r2SCAN ΔSCF on r2SCAN+rVV10 geometries gives an F atom (in F5Mo; bonded to Mo; one of 2 alike) of reacted MoF6 (split into F5MoO (with O from the slab, on La) and F (on La)) on pristine (0001) facet of hexagonal-phase La₂O₃ (adsorbate coverage of 0.83 per nm²) (remark: its lab check passed, but had no case like this; other products may be lower; a little less sure, as it converged slowly) a F 1s core-level binding energy (CLBE, from the surface's pre-adsorption vacuum level, aligned to one measured peak) of 690.39 eV.
r2SCAN ΔSCF on r2SCAN+rVV10 geometries predicts that an F atom (bonded to 2 Ti of the surface) of reacted NF3 (split into NO (with O from the slab, with no bond to the surface) and 3 × F (on Ti)) on hydroxylated anatase TiO₂ (001) facet with 4.7 singly coordinated OH groups per nm² (adsorbate coverage of 0.78 per nm²) (remark: its lab check passed, but had no case like this; the real surface's full reconstruction is left out; other products may be lower) has a F 1s core-level binding energy (CLBE, from the surface's pre-adsorption vacuum level, aligned to one measured peak) of 690.54 eV.
PBEsol ΔSCF on r2SCAN+rVV10 geometries predicts that an F atom (bonded to C; F-C 1.31 Å) of intact adsorbed octafluorocyclobutane on clean β-Si₃N₄(0001) surface (adsorbate coverage of 0.67 per nm²) (remark: its lab check passed, but had no case like this; the surface is metastable, as it has a lower form; at best metastable, as a reacted form is lower) has a F 1s core-level binding energy (CLBE, from the surface's pre-adsorption vacuum level, aligned to one measured peak) of 694.62 eV.
PBEsol ΔSCF on r2SCAN+rVV10 geometries gives an F atom (bonded to Cl) of intact adsorbed ClF3 on clean (1̄11) face of HfO₂ in the monoclinic phase (adsorbate coverage of 0.76 per nm²) (remark: its lab check passed, but had no case like this; at best metastable, as a reacted form is lower; less sure, as electrons probably drifted into a level that the hole pulls down) a F 1s core-level binding energy (CLBE, from the surface's pre-adsorption vacuum level, aligned to one measured peak) of 689.63 eV.
PBEsol ΔSCF on r2SCAN+rVV10 geometries gives a surface F atom (bonded to Al, and to In of the adsorbate; 0.1 Å below the adsorbate-free surface's top heavy atom; one of 2 alike) beside reacted InMe3 (split into C2H6In (on Al and F) and CH3 (on Al)) on AlN(0001) with 0.75 F per top-layer Al atom (adsorbate coverage of 1.00 per nm²) (remark: its lab check passed, but had no case like this; the slab has an unscreened polarization field; the slab's own field lowers the top's lines by roughly 0.55 eV against the substrate's; other products may be lower) a F 1s core-level binding energy (CLBE, from the surface's pre-adsorption vacuum level, aligned to one measured peak) of 691.77 eV.
HSE06 ΔSCF on r2SCAN+rVV10 geometries predicts that an F atom (bonded to C; F-C 1.30 Å; one of 4 alike) of intact adsorbed hexafluorobutadiene on amorphous Al2O3 with 7.2 F per nm² (coverage 0.90 per nm²) (remark: its lab check passed, but had no case like this; one small patch, and a learned potential made the glass; the surface is metastable, as it has a lower form) has a F 1s core-level binding energy (CLBE, from the surface's pre-adsorption vacuum level, aligned to one measured peak) of 694.87 eV.
PBEsol ΔSCF on r2SCAN+rVV10 geometries predicts that an F atom (in F5Mo; bonded to Mo, and to In of the surface) of reacted MoF6 (split into F5MoO (with O from the slab, on In) and F (on In)) on bixbyite-phase In₂O₃(111) after hydroxylation, with 3.4 OH/nm² in bridging positions (adsorbate coverage of 0.56 per nm²) (remark: its lab check passed, but had no case like this; other products may be lower) has a F 1s core-level binding energy (CLBE, from the surface's pre-adsorption vacuum level, aligned to one measured peak) of 689.15 eV.
HSE06 ΔSCF on r2SCAN+rVV10 geometries gives a surface F atom (bonded to Si of the adsorbate; accepting an H bond from N; 0.7 Å above the adsorbate-free surface's top heavy atom) beside reacted SiMe3Cl (split into C3H9FSi (with F from the slab, with no bond to the surface) and Cl (on Ga)) on GaN(10-10), with one F on each top Ga and one H on each top N (adsorbate coverage of 1.01 per nm²) (remark: its lab check passed, but had no case like this; other products may be lower) a F 1s core-level binding energy (CLBE, from the surface's pre-adsorption vacuum level, aligned to one measured peak) of 691.73 eV.
r2SCAN ΔSCF on r2SCAN+rVV10 geometries gives an F atom (bonded to C of the surface) of reacted XeF2 (split into Xe (with no bond to the surface), CH3F (with CH3 from the slab, with no bond to the surface) and F (on Si)) on CH₃/Si(111) (1 ML, atop) (adsorbate coverage of 0.87 per nm²) (remark: its lab check passed, but had no case like this; other products may be lower) a F 1s core-level binding energy (CLBE, from the surface's pre-adsorption vacuum level, aligned to one measured peak) of 691.35 eV.
PBEsol ΔSCF on r2SCAN+rVV10 geometries predicts that an F atom (bonded to Si of the surface; one of 2 alike) of reacted SF6 (split into F3S (on Ge), F (on Ge) and 2 × F (on Si)) on bare Si0.5Ge0.5(100), with buckled dimers (p(2×2)) (coverage 0.82 per nm²) (remark: its lab check passed, but had no case like this; one random arrangement of the alloy; other products may be lower) has a F 1s core-level binding energy (CLBE, from the surface's pre-adsorption vacuum level, aligned to one measured peak) of 690.23 eV.
r2SCAN ΔSCF on r2SCAN+rVV10 geometries predicts that an F atom (bonded to C, and to Ti of the surface) of intact adsorbed CH3F on bare (100) face of TiN (adsorbate coverage of 0.86 per nm²) (remark: its lab check passed, but had no case like this) has an E_B(F 1s) (E_F = 0, calibrated to one experimental line) of 688.06 eV.
r2SCAN ΔSCF on r2SCAN+rVV10 geometries gives an F atom (bonded to Al of the surface) of reacted ClF3 (split into Cl (on Al) and 3 × F (on Al)) on pristine aluminum (111) substrate (adsorbate coverage of 0.91 per nm²) (remark: its lab check passed, but had no case like this; other products may be lower) an E_B(F 1s) (E_F = 0, calibrated to one experimental line) of 684.79 eV.